DFT results

r2SCANh gives NdNbO₄ (neodymium niobate) [No. 13] (remark: 4f moments left out) a net moment of 0.0 μB per atom.
DFT-r2SCAN predicts that NpCsO₄ [No. 57] has a net moment of 0.0 μB per atom.
DFT-HSE06 predicts that Cu2B2Se3S [C2] has a net moment of 0.0 μB per atom.
DFT-r2SCAN predicts that Ga₂Fe₆CuGe₂Te₆ [No. 164] (remark: the magnetic order is undecided) has a net moment of 0.9 μB per atom.
DFT-r2SCAN predicts that BeB2O4 [P21/c] has a net moment of 0.0 μB per atom.
r2SCAN+U gives WSi₂O₆ [No. 15] (remark: the magnetic order is undecided) a net moment of 0.2 μB per atom.
DFT-r2SCAN predicts that NiCo₄Ta₄Li₄Ge₅ [No. 82] has a net moment of 0.0 μB per atom.
r2SCAN+U gives CsTi2V3O12 [R-3c] a net moment of 0.0 μB per atom.
r2SCAN+rVV10 gives Mo₃PbTe₃ [No. 74] a net moment of 0.0 μB per atom.
DFT-r2SCAN gives ReNb₂O₃ [No. 123] a net moment of 0.0 μB per atom.
DFT-r2SCAN gives LiBa₂ZrP₃O₁₂ [No. 173] a net moment of 0.0 μB per atom.
DFT-r2SCAN gives ZnCu₂Ni [No. 123] a net moment of 0.0 μB per atom.
r2SCAN+U gives Nd7Mo7O30 [R-3] (remark: 4f moments left out; the magnetic order is undecided) a net moment of 0.1 μB per atom.
DFT-r2SCAN gives ordered Cu₁₀Ge₁.₅Si₁.₅ [No. 160] a net moment of 0.0 μB per atom.
DFT-r2SCAN gives GaAl2N3 [Cmc21] a net moment of 0.0 μB per atom.
DFT-r2SCAN gives WBaO₃F₂ [No. 4] a net moment of 0.0 μB per atom.
DFT-r2SCAN gives MgB₂C₂N₂ [No. 164] a net moment of 0.0 μB per atom.
DFT-HSE06 predicts that LiGaO₂ (lithium gallium oxide) [No. 33] has a net moment of 0.0 μB per atom.
r2SCAN+rVV10 gives Hf₈Ga₆ZnN₈S₂Br₄ [No. 147] a net moment of 0.0 μB per atom.
DFT-r2SCAN gives CrN2 [P-6m2] a net moment of 0.0 μB per atom.
DFT-r2SCAN gives Au₃Ir₂La [No. 191] a net moment of 0.0 μB per atom.
r2SCAN+rVV10 predicts that CuNa₂Sb [No. 63] has a net moment of 0.0 μB per atom.
DFT-HSE06 predicts that PaLaO₄ [No. 123] has a net moment of 0.0 μB per atom.
r2SCAN+rVV10 gives ordered Sn₀.₂Ge₀.₈Se [No. 160] a net moment of 0.0 μB per atom.